First-principles data

Within B3LYP-D4/C-PCM, TS1 for Si–N bond cleavage in Si(NHSiH3)(OH)2–NHSiH3 (silicon nitride cluster model) by H2F3⁻ in water (3 further explicit waters, etchant at 1 mol/L, associative path; at this point: Si-F forms and H transfer) is found to have a d(Si–N) for the bond to the leaving group of 1.884 Å, an imaginary-mode frequency ν_i (magnitude) of 96 cm-1, a d(Si–F) of the forming bond of 2.436 Å and a ∠(forming bond, bond to LG) of 174 deg.
the second intermediate in the aqueous cleavage of the Si-N bond of Si(NH2)F2-N(SiH3)2 (a cluster model of silicon nitride) by HF with H3PO4 (3 further explicit waters, etchant at 1 mol/L, its parts already together, associative path; at this point: adduct) was studied in B3LYP-D4/C-PCM (remark: a structure keeps a stray imaginary mode), where its d(Si–N) for the bond to the leaving group equals 1.843 Å, its length of the new Si-O bond equals 1.879 Å and its angle between the newly formed bond and the leaving-group bond equals 93 deg.
the first transition state in the aqueous cleavage of the Si-N bond of Si(OSiH3)(NH2)2-NHSiH3 (a cluster model of silicon oxynitride) by HF with H3PO4 (3 further explicit waters, etchant at 1 mol/L, its parts already together, associative path; at this point: Si-F forms) was studied in B3LYP-D4/C-PCM, where its d(Si–N) for the bond to the leaving group equals 1.701 Å, its imaginary-mode frequency ν_i (magnitude) equals 102 cm-1, its d(Si–F) of the forming bond equals 2.422 Å and its ∠(forming bond, bond to LG) equals 79 deg.
Within B3LYP-D4/C-PCM, the first TS for cleaving the Si-N bond of Si(NH2)2(OH)-NHSiH3 (silicon nitride cluster) with aqueous F⁻ (4 further explicit waters, etchant at 1 mol/L, associative path; at this point: Si-F forms) is found to have a d(Si–N) for the bond to the leaving group of 1.724 Å, an imaginary-mode frequency ν_i (magnitude) of 114 cm-1, a d(Si–F) of the forming bond of 2.437 Å and a ∠(forming bond, bond to LG) of 79 deg.
intermediate, Si-N cleavage in Si(OH)3-NHSiH3 by HF2⁻ (aq), SiN_x cluster model (6 further explicit waters, etchant at 1 mol/L, associative path; at this point: adduct) was studied in B3LYP-D4/C-PCM, where its d(Si–N) for the bond to the leaving group equals 1.984 Å, its length of the new Si-F bond equals 1.709 Å and its angle between the newly formed bond and the leaving-group bond equals 177 deg.
Within B3LYP-D4/C-PCM, the first intermediate in the aqueous cleavage of the Si-N bond of Si(NH2)F2-N(SiH3)2 (a cluster model of silicon nitride) by two HF (3 further explicit waters, etchant at 1 mol/L, its parts already together, associative path; at this point: adduct) is found to have a d(Si–N) for the bond to the leaving group of 1.721 Å.
Within B3LYP-D4/C-PCM, the intermediate in the aqueous cleavage of the Si-N bond of Si(OSi(OH)3)(OH)2-NHSiH3 (a cluster model of nitride with silica on it) by H2PO4⁻ (3 further explicit waters, etchant at 1 mol/L, associative path; at this point: adduct) is found to have a d(Si–N) for the bond to the leaving group of 2.004 Å.
aqueous Si(OH)3-N(CH3)SiH3 (before any attack on the bond shown by the dash) was studied in B3LYP-D4/C-PCM, where its d(Si–N) for the bond to the leaving group equals 1.706 Å.
Within B3LYP-D4/C-PCM, the first transition state in aqueous cleavage of the Si-N bond of SiH(OH)2-NHSiH3 (cluster model of silicon nitride) by HF with H3PO4 (3 further explicit waters, etchant at 1 mol/L, its parts already together, associative path; at this point: Si-F forms and 2 H transfers) is found to have a d(Si–N) for the bond to the leaving group of 1.886 Å, an imaginary-mode frequency ν_i (magnitude) of 193 cm-1, a d(Si–F) of the forming bond of 2.278 Å and a ∠(forming bond, bond to LG) of 174 deg.
the fifth transition state in the aqueous cleavage of the Si-N bond of Si(NHSiH3)(NH2)2-NH2 (a cluster model of silicon nitride) by HF with HCl (3 further explicit waters, etchant at 1 mol/L, its parts already together, associative path; at this point: Si-N breaks) was studied in B3LYP-D4/C-PCM, where its d(Si–N) for the bond to the leaving group equals 3.077 Å and its imaginary-mode frequency ν_i (magnitude) equals 105 cm-1.
Within B3LYP-D4/C-PCM, the intermediate in the aqueous cleavage of the Si-N bond of Si(SiH3)3-NHSiH3 (a cluster model of silicon-rich nitride) by HF with H3O⁺ (3 further explicit waters, etchant at 1 mol/L, its parts already together, associative path; at this point: adduct) is found to have a d(Si–N) for the bond to the leaving group of 2.190 Å, a length of the new Si-F bond of 1.844 Å and an angle between the newly formed bond and the leaving-group bond of 180 deg.
the fourth transition state in the aqueous cleavage of the Si-N bond of SiF3-NHSiF3 (a cluster model of silicon nitride) by H3PO4 (3 further explicit waters, etchant at 1 mol/L, associative path; at this point: Si-N breaks and H transfer) was studied in B3LYP-D4/C-PCM, where its d(Si–N) for the bond to the leaving group equals 3.286 Å and its imaginary-mode frequency ν_i (magnitude) equals 39 cm-1.
Within B3LYP-D4/C-PCM, the second transition state in the aqueous cleavage of the Si-N bond of Si(OH)3-NH2 (a cluster model of silicon nitride) by F⁻ (6 further explicit waters, etchant at 1 mol/L, associative path; at this point: Si-N breaks) is found to have a d(Si–N) for the bond to the leaving group of 2.314 Å and an imaginary-mode frequency ν_i (magnitude) of 158 cm-1.
Within B3LYP-D4/C-PCM, TS2 for Si–N bond cleavage in Si(OH)3–NHSiH3 (silicon nitride cluster model) by OH⁻ in water (2 further explicit waters, etchant at 1 mol/L, associative path; at this point: H transfer) is found to have a d(Si–N) for the bond to the leaving group of 1.940 Å and an imaginary-mode frequency ν_i (magnitude) of 1029 cm-1.
Within B3LYP-D4/C-PCM, the third transition state in the aqueous cleavage of the Si-N bond of Si(NH2)F2-NHSiH3 (a cluster model of silicon nitride) by HF with H3PO4 (3 further explicit waters, etchant at 1 mol/L, its parts already together, associative path; at this point: 2 H transfers) is found to have a d(Si–N) for the bond to the leaving group of 1.848 Å and an imaginary-mode frequency ν_i (magnitude) of 893 cm-1.
Within B3LYP-D4/C-PCM, the first transition structure in the reaction where HF cleaves the Si–N bond of Si(NH2)2(OH)–NHSiH3 (a molecular model of silicon nitride) in water (6 further explicit waters, etchant at 1 mol/L, associative path; at this point: Si-O forms) is found to have a d(Si–N) for the bond to the leaving group of 1.713 Å, an imaginary-mode frequency ν_i (magnitude) of 119 cm-1, a d(Si–O) of the forming bond of 2.362 Å and a ∠(forming bond, bond to LG) of 85 deg.
the third transition state in the aqueous cleavage of the Si-N bond of SiF3-NHSiH3 (a cluster model of silicon nitride) by HF2⁻ with NH4⁺ (3 further explicit waters, etchant at 1 mol/L, its parts already together, associative path; at this point: Si-O forms) was studied in B3LYP-D4/C-PCM, where its d(Si–N) for the bond to the leaving group equals 1.908 Å, its imaginary-mode frequency ν_i (magnitude) equals 78 cm-1, its d(Si–O) of the forming bond equals 3.210 Å and its ∠(forming bond, bond to LG) equals 83 deg.
Within B3LYP-D4/C-PCM, the second intermediate in the aqueous cleavage of the Si-N bond of Si(NH2)2-NH in the ring Si(NH2)2NH(SiH2NH)3 (a cluster model of silicon nitride) by water (3 further explicit waters, in pure water, associative path; at this point: adduct) is found to have a d(Si–N) for the bond to the leaving group of 1.979 Å, a length of the new Si-O bond of 1.654 Å and an angle between the newly formed bond and the leaving-group bond of 93 deg.
the first transition state in the aqueous cleavage of the Si-N bond of Si(CH3)(OH)2-NHSiH3 (a cluster model of SiCN) by two HF (3 further explicit waters, etchant at 1 mol/L, its parts already together, associative path; at this point: Si-F forms) was studied in B3LYP-D4/C-PCM, where its d(Si–N) for the bond to the leaving group equals 1.875 Å, its imaginary-mode frequency ν_i (magnitude) equals 126 cm-1, its d(Si–F) of the forming bond equals 2.397 Å and its ∠(forming bond, bond to LG) equals 171 deg.
the third intermediate in the aqueous cleavage of the Si-N bond of Si(NHSiH3)(OH)2-NHSiH3 (a cluster model of silicon nitride) by HF with H3O⁺ (3 further explicit waters, etchant at 1 mol/L, its parts already together, associative path; at this point: adduct) was studied in B3LYP-D4/C-PCM, where its d(Si–N) for the bond to the leaving group equals 1.967 Å, its length of the new Si-F bond equals 1.637 Å and its angle between the newly formed bond and the leaving-group bond equals 87 deg.
the second transition state in the aqueous cleavage of the Si-N bond of Si(NH2)(OH)2-N(SiH3)2 (a cluster model of silicon nitride) by water (helped by NH3) (3 further explicit waters, etchant at 1 mol/L, associative path; at this point: H transfer) was studied in B3LYP-D4/C-PCM, where its d(Si–N) for the bond to the leaving group equals 1.766 Å and its imaginary-mode frequency ν_i (magnitude) equals 808 cm-1.
Within B3LYP-D4/C-PCM, the first transition state in the aqueous cleavage of the Si-N bond of SiF3-NHSi(OH)3 (a cluster model of silicon nitride) by acid hydrolysis with H3O⁺ (3 further explicit waters, etchant at 1 mol/L, associative path; at this point: Si-O forms) is found to have a d(Si–N) for the bond to the leaving group of 1.691 Å, an imaginary-mode frequency ν_i (magnitude) of 135 cm-1, a d(Si–O) of the forming bond of 2.211 Å and a ∠(forming bond, bond to LG) of 83 deg.
Within B3LYP-D4/C-PCM, the first intermediate in the aqueous cleavage of the Si-N bond of Si(NHSiH3)F2-NHSiH3 (a cluster model of silicon nitride) by F⁻ with NH4⁺ (3 further explicit waters, etchant at 1 mol/L, its parts already together, associative path; at this point: adduct) is found to have a d(Si–N) for the bond to the leaving group of 1.742 Å.
the first transition state in the aqueous cleavage of the Si-N bond of SiF3-N(CH3)2 (a cluster model of SiCN) by HF with H3O⁺ (3 further explicit waters, etchant at 1 mol/L, its parts already together, associative path; at this point: Si-F forms and 2 H transfers) was studied in B3LYP-D4/C-PCM, where its d(Si–N) for the bond to the leaving group equals 1.781 Å, its imaginary-mode frequency ν_i (magnitude) equals 43 cm-1, its d(Si–F) of the forming bond equals 3.125 Å and its ∠(forming bond, bond to LG) equals 82 deg.